Simulation summary

Formula  Functional  Remark  Result
I4/mmm SnF4(001) on F-43m AlAs(100)  r2SCAN+rVV10  -  W<sub>sep</sub> 2.56 J m⁻²; shortest distance across the interface 1.74 angstrom; interfacial dipole shift 0.834 eV
Fm-3m Ar(110)/P2/c ScTaO<sub>4</sub>(110) stack  r2SCAN+rVV10  -  W<sub>sep</sub> 0.162 J m⁻²; shortest distance across the interface 3.48 angstrom; interfacial dipole shift -0.145 eV
Fm-3m KF(100)/Pnma Ba<sub>3</sub>GeO(010) stack  r2SCAN+rVV10  -  W<sub>sep</sub> 0.432 J m⁻²; shortest distance across the interface 2.60 angstrom; interfacial dipole shift -1.06 eV
Fm-3m KI(100)/Pnma BaI<sub>2</sub>(100) stack  r2SCAN+rVV10  -  W<sub>sep</sub> 0.197 J m⁻²; shortest distance across the interface 3.39 angstrom; interfacial dipole shift -0.691 eV
P4<sub>2</sub>/mnm MoO<sub>2</sub>(101)/Pmc2<sub>1</sub> AlGaN<sub>2</sub>(100) [wurtzite (11-20)] stack  r2SCAN+rVV10  this method failed a lab check: work of separation  W<sub>sep</sub> 2.92 J m⁻²
Fm-3m Ar(111)/Fm-3m Li<sub>2</sub>O(111) stack  r2SCAN+rVV10  -  W<sub>sep</sub> 0.126 J m⁻²; shortest distance across the interface 2.93 angstrom; interfacial dipole shift -0.193 eV
Cmcm YBO3(100) on I-42d CuInSe2(101)  r2SCAN+rVV10  -  W<sub>sep</sub> 0.909 J m⁻²; shortest distance across the interface 2.18 angstrom; interfacial dipole shift -1.80 eV
P2/c NiWO<sub>4</sub>(120)/C2/c Nb<sub>2</sub>O<sub>5</sub>(100) stack  r2SCAN+rVV10  -  W<sub>sep</sub> 1.10 J m⁻²; shortest distance across the interface 1.99 angstrom; interfacial dipole shift 0.583 eV
R-3c AlF<sub>3</sub>(10-14)/I-42d CuInSe<sub>2</sub>(110) stack  r2SCAN+rVV10  -  W<sub>sep</sub> 0.577 J m⁻²; shortest distance across the interface 2.23 angstrom; interfacial dipole shift 1.38 eV
Fm-3m CaF<sub>2</sub>(110)/I-42d ZnSiAs<sub>2</sub>(110) stack  r2SCAN+rVV10  -  W<sub>sep</sub> 0.859 J m⁻²; shortest distance across the interface 1.70 angstrom; interfacial dipole shift -2.28 eV
Pm-3m BaMoO<sub>3</sub>(100)/Pm-3m BaNbO<sub>3</sub>(100) stack  r2SCAN+rVV10  -  W<sub>sep</sub> 3.32 J m⁻²; shortest distance across the interface 2.06 angstrom; ΔΦ (film relative to the substrate) 0.831 eV
Pm-3m RuAl(110) on Fm-3m KI(100)  r2SCAN+rVV10  this method failed a lab check: work of separation  W<sub>sep</sub> 0.561 J m⁻²
Fm-3m Ir(111) on Pm-3m ScPt(111)  r2SCAN+rVV10  -  W<sub>sep</sub> 3.76 J m⁻²; shortest distance across the interface 2.68 angstrom; ΔΦ (film relative to the substrate) 1.29 eV
Pna21 MgSiN2(100) on Fd-3m Ge(100)  r2SCAN+rVV10  -  W<sub>sep</sub> 1.63 J m⁻²; shortest distance across the interface 1.89 angstrom; interfacial dipole shift -0.314 eV
Fm-3m Rh(100)/Pm-3m TbMg(100) stack, coincidence cell 2  r2SCAN+rVV10  -  W<sub>sep</sub> 4.68 J m⁻²; shortest distance across the interface 2.77 angstrom; ΔΦ (film relative to the substrate) 2.28 eV
BiSe<sub>2</sub> in bilayer form  r2SCAN+rVV10  this method failed a lab check: work of separation  work of separation W<sub>sep</sub> 0.344 J m⁻²
Fm-3m NaBr(100)/I-42m Ag<sub>2</sub>ZnSnS<sub>4</sub>(110) stack  r2SCAN+rVV10  -  W<sub>sep</sub> 0.202 J m⁻²; shortest distance across the interface 2.72 angstrom; interfacial dipole shift -1.01 eV
Fm-3m NaBr(100)/Pnnm FeSe<sub>2</sub>(101) stack  r2SCAN+rVV10  -  W<sub>sep</sub> 0.426 J m⁻²; shortest distance across the interface 2.92 angstrom; interfacial dipole shift -0.744 eV
Fm-3m MgO(100)/Fd-3m C(111) stack  r2SCAN+rVV10  -  W<sub>sep</sub> 0.843 J m⁻²; shortest distance across the interface 1.48 angstrom; interfacial dipole shift -2.08 eV
P6<sub>3</sub>/mmc Ti<sub>2</sub>GaN(10-10)/F-43m InSb(110) stack  r2SCAN+rVV10  this method failed a lab check: work of separation  W<sub>sep</sub> 1.04 J m⁻²
F-43m GaSb(110)/Immm CsO(013) stack, coincidence cell 3  r2SCAN+rVV10  -  W<sub>sep</sub> 0.221 J m⁻²; shortest distance across the interface 3.70 angstrom; interfacial dipole shift 3.02 eV
P4<sub>2</sub>/mnm MgF<sub>2</sub>(100)/R-3c Ba<sub>3</sub>W<sub>2</sub>O<sub>9</sub>(11-23) stack, coincidence cell 2  r2SCAN+rVV10  -  W<sub>sep</sub> 0.702 J m⁻²; shortest distance across the interface 2.00 angstrom; interfacial dipole shift 1.04 eV
P4<sub>2</sub>/mnm ZnF<sub>2</sub>(110)/P4<sub>2</sub>/mnm MgSb<sub>2</sub>O<sub>6</sub>(001) stack, coincidence cell 3  r2SCAN+rVV10  -  W<sub>sep</sub> 1.50 J m⁻²; shortest distance across the interface 2.00 angstrom; interfacial dipole shift 1.03 eV
Ag(111) bonded to calcite-type MgCO<sub>3</sub>(10−14)  r2SCAN+rVV10  this method failed a lab check: a work of adhesion's change between two substrates  W<sub>sep</sub> 0.430 J m⁻²; work of adhesion (limited to the metal's work of cohesion) 0.431 J m⁻²; wetting angle 131 deg
F-43m ZnSe(110) on R-3m MgAl2Se4(0001), fit 2  r2SCAN+rVV10  -  W<sub>sep</sub> 0.173 J m⁻²; shortest distance across the interface 3.48 angstrom; interfacial dipole shift 0.0392 eV
R-3m CdCN<sub>2</sub>(11-20)/P-3m1 SnS<sub>2</sub>(0001) stack  r2SCAN+rVV10  -  W<sub>sep</sub> 0.360 J m⁻²; shortest distance across the interface 2.76 angstrom; interfacial dipole shift -0.214 eV
P-1 Mg<sub>2</sub>V<sub>2</sub>O<sub>7</sub>(001)/R-3m Sr<sub>3</sub>V<sub>2</sub>O<sub>8</sub>(0001) stack  r2SCAN+rVV10  -  W<sub>sep</sub> 0.903 J m⁻²; shortest distance across the interface 2.04 angstrom; interfacial dipole shift 1.68 eV
R-3m RbTbS<sub>2</sub>(10-14)/R3m BaTiO<sub>3</sub>(11-20) stack  r2SCAN+rVV10  -  W<sub>sep</sub> 0.959 J m⁻²; shortest distance across the interface 2.21 angstrom; interfacial dipole shift 0.116 eV
I4/mmm ZrAl<sub>3</sub>(001)/Pm-3m BaSnO<sub>3</sub>(110) stack, coincidence cell 2  r2SCAN+rVV10  this method failed a lab check: work of separation  W<sub>sep</sub> 2.63 J m⁻²
Pm-3m PrB<sub>6</sub>(111)/P-3m1 La<sub>2</sub>O<sub>3</sub>(0001) stack, coincidence cell 2  r2SCAN+rVV10  this method failed a lab check: work of separation  W<sub>sep</sub> 0.948 J m⁻²
Fm-3m Pt(100)/Fm-3m MgO(100) stack  r2SCAN+rVV10  this method failed a lab check: work of separation  W<sub>sep</sub> 1.09 J m⁻²
P6<sub>3</sub>/mmc Ti<sub>3</sub>AlC<sub>2</sub>(0001)/P6<sub>3</sub>mc AlN(0001)A stack  r2SCAN+rVV10  this method failed a lab check: work of separation  W<sub>sep</sub> 4.42 J m⁻²